Calculated properties

An ordered monolayer of the thiol C11H24S (R-SH → RS* + H*, R = undecyl, H* on a surface anion) on bare TiO$_{2}$(110) in the rutile structure (Γ = 3.49 molecules nm⁻², 2/cell) was studied in optB88-vdW on rev-vdW-DF2 geometries (remark: this kind of calculation missed its lab check; sensitive to the slab's thickness; such changes were mostly too negative; protons moved, so the layer isn't quite the equation's product), where its coating-induced vacuum level shift without band bending equals -1.22 eV.
An ordered monolayer of the carboxylic acid C9H18O2 (R-COOH → RCOO* + H*, R = octyl, H* on a surface anion) on bare (001) surface of the monoclinic polymorph of ZrO$_{2}$ (Γ = 3.73 molecules nm⁻², 1/cell) was studied in r2SCAN+rVV10 on rev-vdW-DF2 geometries (remark: this kind of calculation missed its lab check; such changes were mostly too negative; the surface may rebuild to a lower form; includes a rearrangement of the surface), where its coating-induced vacuum level shift without band bending equals -1.69 eV.
An ordered monolayer of the phosphonic acid C6H2F5O3P (R-PO(OH)2 → RPO3H* + ½ H2, R = pentafluorophenyl) on (111) face of bare rhodium (Γ = 4.02 molecules nm⁻², 2/cell) was studied in rev-vdW-DF2 (remark: this kind of calculation missed its lab check; such changes were mostly too negative), where its change in work function after coating (Δφ) equals -0.41 eV.
An ordered monolayer of the thiol C18H38S (R-SH → RS* + ½ H2, R = octadecyl) on (0001) face of bare titanium (Γ = 3.85 molecules nm⁻², 2/cell) was studied in BEEF-vdW on rev-vdW-DF2 geometries (remark: this kind of calculation missed its lab check; r2SCAN+rVV10's magnetism here may be an artefact; such changes were mostly too negative; without spin, though the layer may be magnetic), where its change in work function after coating (Δφ) equals -1.64 eV.
Within optB88-vdW on rev-vdW-DF2 geometries, an ordered monolayer of the sulfonic acid C4H10O3S (R-SO3H → RSO3* + ½ H2, R = butyl) on clean TiN(100) surface (Γ = 3.74 molecules nm⁻², 1/cell) (remark: this kind of calculation missed its lab check; such changes were mostly too negative; noisy by about 0.05 eV) is found to have a change in work function after coating (Δφ) of 1.12 eV.
Within r2SCAN+rVV10 on rev-vdW-DF2 geometries, an ordered monolayer of the phosphonic acid C4H11O3P (R-PO(OH)2 → RPO3H* + ½ H2, R = butyl) on (110) face of bare copper (Γ = 3.72 molecules nm⁻², 1/cell) (remark: this kind of calculation missed its lab check; such changes were mostly too negative; a thicker slab binds a little more weakly) is found to have a change in work function after coating (Δφ) of -0.66 eV.
An ordered monolayer of the phosphonic acid C6H7O3P (R-PO(OH)2 → RPO3H* + ½ H2, R = phenyl) on (111) face of bare aluminum (Γ = 3.63 molecules nm⁻², 1/cell) was studied in BEEF-vdW on rev-vdW-DF2 geometries (remark: this kind of calculation missed its lab check; such changes were mostly too negative; a thicker slab binds a little more weakly), where its change in work function after coating (Δφ) equals -1.69 eV.
Within BEEF-vdW on rev-vdW-DF2 geometries, an ordered monolayer of the carboxylic acid C12H24O3 (R-COOH → RCOO* + H*, R = 11-hydroxyundecyl, H* on a surface anion) on clean AlN(10$\bar{1}$0) surface (Γ = 2.59 molecules nm⁻², 2/cell) (remark: this kind of calculation missed its lab check; such changes were mostly too negative) is found to have a coating-induced vacuum level shift without band bending of -1.22 eV.
Within optB88-vdW on rev-vdW-DF2 geometries, an ordered monolayer of the thiol C6H6S (R-SH → RS* + ½ H2, R = phenyl) on clean ZrN(100) surface (Γ = 3.18 molecules nm⁻², 1/cell) (remark: this kind of calculation missed its lab check; such changes were mostly too negative; noisy by about 0.05 eV) is found to have a change in work function after coating (Δφ) of 0.89 eV.
Within BEEF-vdW on rev-vdW-DF2 geometries, an ordered monolayer of the alkyne C8H6 (R-C≡CH → RCC* + ½ H2, R = phenyl) on (111) face of bare silver (Γ = 4.63 molecules nm⁻², 2/cell) (remark: this kind of calculation missed its lab check; such changes were mostly too negative) is found to have a change in work function after coating (Δφ) of -1.32 eV.
Within optB88-vdW on rev-vdW-DF2 geometries, an ordered monolayer of the thiol C6HF5S (R-SH → RS* + H*, R = pentafluorophenyl, H* on a surface anion) on bare SnO$_{2}$(110) in the rutile structure (Γ = 2.33 molecules nm⁻², 1/cell) (remark: this kind of calculation missed its lab check; sensitive to the slab's thickness; such changes were mostly too negative) is found to have a coating-induced vacuum level shift without band bending of -0.38 eV.
An ordered monolayer of the aminosilane C8H21NSi (O-H* + R-SiMe2(NMe2) → O-SiMe2R* + HNMe2, R = butyl) on hydroxylated α-Al$_{2}$O$_{3}$(1$\bar{1}$02) with terminal and bridging OH densities of 4.1 and 4.1 nm⁻² respectively (Γ = 2.74 molecules nm⁻², 2/cell) was studied in rev-vdW-DF2 (remark: this kind of calculation missed its lab check; such changes were mostly too negative), where its coating-induced vacuum level shift without band bending equals 0.22 eV.
Within optB88-vdW on rev-vdW-DF2 geometries, an ordered monolayer of the alcohol C10H5F17O (R-OH → RO* + ½ H2, R = 1H,1H,2H,2H-perfluorodecyl) on (110) face of bare molybdenum (Γ = 3.58 molecules nm⁻², 1/cell) (remark: this kind of calculation missed its lab check; such changes were mostly too negative; noisy by about 0.05 eV) is found to have a change in work function after coating (Δφ) of 0.25 eV.
An ordered monolayer of the sulfonic acid C4H10O3S (R-SO3H → RSO3* + ½ H2, R = butyl) on (111) face of bare iridium (Γ = 5.24 molecules nm⁻², 1/cell) was studied in r2SCAN+rVV10 on rev-vdW-DF2 geometries (remark: this kind of calculation missed its lab check; such changes were mostly too negative), where its change in work function after coating (Δφ) equals -3.64 eV.
Within optB88-vdW on rev-vdW-DF2 geometries, an ordered monolayer of the phosphonic acid C8H19O3P (R-PO(OH)2 → RPO3H* + H*, R = octyl, H* on a surface anion) on bare rutile GeO2(110) (3.74 molecules per nm², 2 per cell) (remark: this kind of calculation missed its lab check; sensitive to the slab's thickness; such changes were mostly too negative; a proton has passed between the heads, so the equation gives their average form) is found to have a coating-induced vacuum level shift without band bending of -2.32 eV.
Within optB88-vdW on rev-vdW-DF2 geometries, an ordered monolayer of the alcohol C10H5F17O (R-OH → RO* + ½ H2, R = 1H,1H,2H,2H-perfluorodecyl) on (111) face of bare nickel (Γ = 2.4 molecules nm⁻², 1/cell) (remark: this kind of calculation missed its lab check; such changes were mostly too negative; noisy by about 0.05 eV) is found to have a change in work function after coating (Δφ) of -0.74 eV.
Within BEEF-vdW on rev-vdW-DF2 geometries, an ordered monolayer of the carboxylic acid C12H22O2 (R-COOH → RCOO* + H*, R = undec-10-enyl, H* on a surface anion) on clean GaN(10$\bar{1}$0) surface (Γ = 3.04 molecules nm⁻², 1/cell) (remark: this kind of calculation missed its lab check; such changes were mostly too negative) is found to have a coating-induced vacuum level shift without band bending of -1.02 eV.
An ordered monolayer of the silanetriol C6H8O3Si (O-H* + R-Si(OH)3 → O-Si(OH)2R* + H2O, R = phenyl) on hexagonal 4H-SiC(0001) with one OH per top-layer Si (Γ = 4.88 molecules nm⁻², 2/cell) was studied in r2SCAN+rVV10 on rev-vdW-DF2 geometries (remark: this kind of calculation missed its lab check; on the hexagonally stacked one of this polytype's two terraces; such changes were mostly too negative; the silanes aren't cross-linked; the uncoated slab has two close forms, which differ in work function), where its coating-induced vacuum level shift without band bending equals -0.10 eV.
Within rev-vdW-DF2, an ordered monolayer of the amine C8H19N (R-NH2 → RNH2*, R = octyl) on uncovered (10$\bar{1}$0) surface of hexagonal wurtzite-type ZnO (Γ = 2.98 molecules nm⁻², 1/cell) (remark: this kind of calculation missed its lab check; such changes were mostly too negative) is found to have a coating-induced vacuum level shift without band bending of -2.06 eV.
An ordered monolayer of the carboxylic acid C13H26O2 (R-COOH → RCOO* + H*, R = dodecyl, H* on a surface anion) on bare (010) facet of the β polymorph of Ga$_{2}$O$_{3}$ (Γ = 1.46 molecules nm⁻², 1/cell) was studied in r2SCAN+rVV10 on rev-vdW-DF2 geometries (remark: this kind of calculation missed its lab check; such changes were mostly too negative), where its coating-induced vacuum level shift without band bending equals -1.25 eV.
Within rev-vdW-DF2, an ordered monolayer of the carboxylic acid C7H6O2 (R-COOH → RCOO* + H*, R = phenyl, H* on a surface anion) on bare tetragonal SrTiO3(001), TiO2-ended (Γ = 2.2 molecules nm⁻², 2/cell) (remark: this kind of calculation missed its lab check; such changes were mostly too negative) is found to have a coating-induced vacuum level shift without band bending of -1.18 eV.
An ordered monolayer of the phosphonic acid C12H24F3O3P (R-PO(OH)2 → RPO3H* + ½ H2, R = 12,12,12-trifluorododecyl) on (110) face of bare tantalum (Γ = 4.35 molecules nm⁻², 1/cell) was studied in BEEF-vdW on rev-vdW-DF2 geometries (remark: this kind of calculation missed its lab check; such changes were mostly too negative), where its change in work function after coating (Δφ) equals -0.62 eV.
Within rev-vdW-DF2, an ordered monolayer of the alkyne C20H38 (R-C≡CH → RCC* + ½ H2, R = octadecyl) on bare NiAl(110) (4.33 molecules per nm², 1 per cell) (remark: this kind of calculation missed its lab check; such changes were mostly too negative) is found to have a change in work function after coating (Δφ) of -1.39 eV.
Within rev-vdW-DF2, an ordered monolayer of the alkyne C14H26 (R-C≡CH → RCC* + ½ H2, R = dodecyl) on (111) face of bare gold (Γ = 3.92 molecules nm⁻², 2/cell) (remark: this kind of calculation missed its lab check; such changes were mostly too negative; without the herringbone reconstruction) is found to have a change in work function after coating (Δφ) of -1.93 eV.